Simulation summary

formula & space group & method & result \\
\hline
hexagonal Y$_3$Mg$_3$AgAu$_2$ & P$\bar{6}$2m & DFT-r2SCAN & nearest-neighbour Mg–Ag distance 2.77 Å; nearest-neighbour Mg–Au distance 2.95 Å; nearest-neighbour Y–Au distance 3.06 Å \\
monoclinic PuTiO$_3$Cl & C2/m & r2SCAN+U & electron occupation of the 2p subshell per oxygen atom 4.8; occupied O 2p band center relative to the valence band maximum -4.29 eV; electron occupation of the 3p subshell per chlorine atom 5.3; occupied Cl 3p band center relative to the valence band maximum -4.28 eV \\
monoclinic U$_2$(C$_2$O$_4$)F$_6$·2H$_2$O & C2/c & r2SCAN+U & compression modulus 53 GPa \\
monoclinic La$_4$CN & P2/m & r2SCAN+rVV10 & principal EFG component V$_{zz}$ at the C site 0.26 ×10²¹ V/m²; η of the EFG at C 0.13; principal EFG component V$_{zz}$ at the N site -0.40 ×10²¹ V/m²; η of the EFG at N 0.51; N NQCC (absolute value) 0.199 MHz; highest-frequency N NQR line 0.175 MHz \\
tetragonal Ca$_2$AgGe & P4/mmm & DFT-r2SCAN & volume-normalised absorption cross-section of a small spherical particle in water over 400–700 nm 34 μm²/μm³; volume-normalised absorption cross-section of a small spherical particle in water over 700–1350 nm 3.3 μm²/μm³ \\
Rb2PuSbTe4 & P2/m & r2SCAN+rVV10 & E_above_hull 5 meV atom⁻¹; cohesive energy (E$_{coh}$) 3.30 eV/atom; density ρ 5.74 g/cc \\
Na3MnF7 & Cm & r2SCAN+U & hole eff. mass (18° from bc-plane normal) 12 m₀ \\
monoclinic Li$_2$AgTcCl$_8$ & C2/m & DFT-r2SCAN & valence-band separation E$_{v1}$ − E$_{v2}$ within the VBM spin channel 0.31 eV \\